DFT (PBEsol) predicts that OSiY(11-20) (R-3m) (7.5 Å film) has an ionization potential of 3.65 eV.
DFT-LDA predicts that the (100) surface of InGa2As2Sb (I-4m2) (10.5 Å film) has an electron affinity of 4.29 eV.
SOGGA gives Li-site Pb (PbLi) (next to 1 As, 3 Li and 2 Sb) in AsCs2Li4Sb (Pmm2) (1 in 16) (remark: doubtful) a net spin moment of the cell of 0.242 μB and a largest spin moment on one atom of 0.028 μB.
DFT-LDA predicts that a neutral Fe-on-Rh antisite in CrFe4Rh (F-43m) (24-atom cell, from the pure elements) (remark: doubtful: it includes the strain energy of another functional's geometry) has a formation energy of 0.65 eV.
DFT-LDA gives neutral Cu in an interstitial position (Cu(i)) in F6InMoZn (P312) (27-atom cell) a calculated widest gap near the Fermi level of 0.363 eV and a calculated gap between filled and empty levels of 0.000 eV.
r²SCAN-L gives Mg4PdPt2Zn (C2/m) a density of states within about 0.4 eV of the Fermi level of 0.333 states/eV per atom.
vdW-DF-cx predicts that Cu3Si2Sr(10-10) (P63/mmc) (10.4 Å film) (remark: doubtful: it includes the strain energy of another functional's geometry) has a surface energy of 1.69 J/m².
DFT-LDA predicts that Ga4Mg7 (P-6m2) has a density of states within about 0.4 eV of the Fermi level of 0.323 states/eV per atom.
r²SCAN+rVV10 predicts that the neutral N vacancy (Vac(N)) (5-fold site) in Ba2N3V (Cmcm) (36-atom cell) (remark: doubtful: the moment doesn't fit the electron count, so bands are partly filled on this k-mesh) has a calculated widest gap near the Fermi level of 0.784 eV and a calculated gap between filled and empty levels of 0.000 eV.
In experiments on undoped P2SiZn (I-42d), the band gap is 2.13 eV (77 K, pseudodirect, possibly indirect or defect-related; E perpendicular to c, absorption). HSE03 predicts that Si-site Sn (SnSi) in chalcopyrite P2SiZn (10% Sn) has a calculated widest gap near the Fermi level of 1.864 eV and a calculated gap between filled and empty levels of 1.864 eV.
DFT (PBEsol) predicts that neutral antisite Sc on the vanadium sublattice (Sc(V)) in Al8ScV4 (I4/mmm) (26-atom cell) has a density of states within about 0.4 eV of the Fermi level of 0.739 states/eV per atom, a spin polarisation near the Fermi level of -2.59 %, a net spin moment of the cell of 1.474 μB and a largest spin moment on one atom of 0.603 μB.
r²SCAN+D3(BJ) predicts that the neutral Zn vacancy (VZn) in H4O4P2Zn (Pmma) (44-atom cell) has a calculated widest gap near the Fermi level of 4.703 eV and a calculated gap between filled and empty levels of 0.019 eV.
DFT (PBEsol) predicts that P-site S (SP) in In2PSb (P3m1) (1 in 9) has a substitution energy of -0.27 eV.
r2SCAN meta-GGA predicts that the neutral N vacancy (VN) (site 1 of 2) in Hf3N6NbSc2 (C2/m) (36-atom cell) has a mean outward shift of the defect site's first shell of neighbours of 0.042 Å and a largest shift of a host atom of 0.122 Å.
r²SCAN+D3(BJ) gives HgSe2Sn (R3m) (remark: doubtful) a hole mass (harmonic mean over directions) of 1.234 m_e.
HSE06 hybrid DFT gives PtS2Se2Ta (P3m1) a density of states within about 0.4 eV of the Fermi level of 0.238 states/eV per atom.
r2SCAN meta-GGA predicts that Mn3FeNi2 (P4/mmm) (remark: doubtful: it relaxed to a cell whose proportions differ from the given one's by over 8%) has an elastic constant C13 of 109.4 GPa, an elastic constant C33 of 146.1 GPa, an elastic constant C44 of 137.7 GPa, a largest spin moment on one atom of 3.769 μB and a Poisson's ratio (Hill average) of 0.245.
DFT (PBEsol) gives CoGa2Ru(110) (Fm-3m) (4.1 Å film) a net magnetic moment of 0.43 μB per atom.
HSE06 hybrid DFT gives Au6Ca2Sb(10-10) (P-3m1) (16.5 Å film) a density of states within about 0.2 eV of the Fermi level of 0.284 states/eV per atom.
HSE06 hybrid DFT gives Cl2I4Rb2Zr(001) (C2/m) (19.2 Å film) an electron affinity of 3.30 eV.
HSE06 hybrid DFT gives BeZn3Se4 (R3m) a calculated widest gap near the Fermi level of 2.857 eV and a calculated gap between filled and empty levels of 2.857 eV.
DFT (PBEsol) predicts that As2Nb3P2Ta (Cm) has a formation energy of -0.89 eV per atom.
DFT (PBEsol) gives Si substituting for Ge in La2Ni4GeP3 (P-4m2) (1 in 4) a substitution energy of -0.35 eV.
HISS gives P4Sn3(11-20) (R-3m) (10.2 Å film) (remark: doubtful) an electron affinity of 4.64 eV.